Simulation summary

According to PBEsol, stannite Cu2CdSiTe4 (I-42m, no. 121) (+1% biaxial strain parallel to (110)) has a volume per atom of 27.6 Å3/atom.

According to PET-OMat-S (machine-learned potential), Sn2GeSi (Pmm2) has a volume per atom of 28.8 Å3/atom.

According to OFR2, Nb6InSn (Pm-3, no. 200) has a N(E) within ~0.2 eV of EF of 1.528 states/eV per atom.

At the PBEsol level, RbHgBiBr5Cl (P1, no. 1) shows an aggregate shear-wave velocity VS of 0.897 km s⁻¹ and a Debye temperature ΘD from the average sound velocity of 89.72 K.

At the r2SCAN level, SrInSn (P63mc, no. 186) shows a softest optical mode frequency at q = 0 (negative if unstable) of 49.40 cm^-1.

According to SCAN, Ag3TeSe3Br (R3m, no. 160) has an electron effective mass m* of 0.19 m_e.

According to optB86b-vdW, Zr2Pb2CGe3 (Pmm2) (remark: doubtful: it relaxed to a cell whose proportions differ from the given one's by over 8%) has a volume per atom of 26.3 Å3/atom.

According to HSE06, Hg5Se4Te (R3m, no. 160) (-2.4% [0001] uniaxial strain) has a computed electronic band gap of 0.00 eV.

At the MACE-MPA-0 (machine-learned potential) level, Hf4NiSi (I422, no. 97) (remark: without LO-TO splitting) shows a top zone-centre optical mode of 264 cm^-1.

According to AM05, Ga3Al2N4As (Cm) has a N(E) within ~0.2 eV of EF of 0.041 states/eV per atom.

At the rev-vdW-DF2 level, AuSnSb2 (Cmmm) (at 1 GPa) shows a volume per atom of 26.9 Å3/atom.

According to HSE06, Ba3SrN4Br2 (P1, no. 1) has an E_f of -1.14 eV per atom.

At the LDA level, Ca2Hg2SiGe (P-6m2, no. 187) shows a volume per atom of 22.1 Å3/atom.

According to HSE06, Y3Co2Ga (P4/mmm, no. 123) has a computed electronic band gap of 0.00 eV.

At the HSE06 level, Ca4SSe3 (Cmmm, no. 65) (-2.4% biaxial strain parallel to (001)) shows a computed electronic band gap of 2.89 eV.

According to SevenNet-l3i5 (machine-learned potential), Ta2Nb2Pt (Cm) (+3.6% uniaxial strain along [010]) has a strain energy per atom of 6.013 meV atom⁻¹ and a uniaxial stress σ (positive in tension) of 2.880 GPa.